First-principles data

Calculations on Ti8CN7 in Fm-3m with DFT-r2SCAN yield a wavelength (dip in reflectance) of 510 nm and a reflectance (dip in reflectance) of 19 %.

With DFT-r2SCAN, we obtain for Li5Cu4P6 (lithium copper phosphide) in Immm, #71 a wavelength (dip in reflectance) of 630 nm and a reflectance (dip in reflectance) of 20 %.

With DFT-r2SCAN, we obtain for La2MgIn in Fm-3m a wavelength (dip in reflectance) of 540 nm and a reflectance (dip in reflectance) of 55 %.

Calculations on La2RhAuCd4 intermetallic in Amm2, #38 with DFT-r2SCAN yield a wavelength (dip in reflectance) of 700 nm and a reflectance (dip in reflectance) of 48 %.